## IrCo (R-3m), (11-20) surface, 8.0 Å film
WC results
remark: not the ground state; doubtful: it includes the strain energy of another functional's geometry
surface energy σ: 2.94 J m-2

## (001)-oriented monoclinic Ni$_2$Cu$_3$ surface (#12), thickness t = 5.3 Å
PBEsol results
surface energy σ: 2.60 J m-2

## (110)-oriented cubic Li$_3$Au surface (#225), thickness t = 8.8 Å
PBEsol results
surface energy σ: 0.69 J m-2

## wurtzite InN (P63mc), (11-20) surface, 3.5 Å film
MACE-MPA-0 (machine-learned potential) results
surface energy σ: 1.01 J m-2

## (11$\bar{2}$0)-oriented rhombohedral Al$_2$AsBi surface (#160), thickness t = 8.6 Å
PET-OMat-S (machine-learned potential) results
surface energy σ: 0.39 J m-2

## Ta2AsP (Imm2), (010) surface, 10.1 Å film
LDA results
surface energy σ: 2.99 J m-2

## (010)-oriented monoclinic Nb$_2$Se$_3$ surface (#11), thickness t = 6.9 Å
PBE results
surface energy σ: 0.73 J m-2

## In2GaTe2Se (P3m1), (11-20) surface, 8.4 Å film
PBEsol results
surface energy σ: 0.30 J m-2

## (11$\bar{2}$0)-oriented trigonal NiCuSb$_2$ surface (#164), thickness t = 8.1 Å
PBEsol results
surface energy σ: 0.95 J m-2

## (11$\bar{2}$0)-oriented rhombohedral CdCrSe$_2$ surface (#160), thickness t = 4.2 Å
PBEsol results
surface energy σ: 0.32 J m-2

## (001)-oriented monoclinic KSbO$_2$ surface (#15), thickness t = 9.2 Å
PBEsol results
surface energy σ: 0.34 J m-2

## (010)-oriented monoclinic AlGa$_3$N$_4$ surface (#8), thickness t = 4.7 Å
LDA results
remark: doubtful: it includes the strain energy of another functional's geometry
surface energy σ: 2.37 J m-2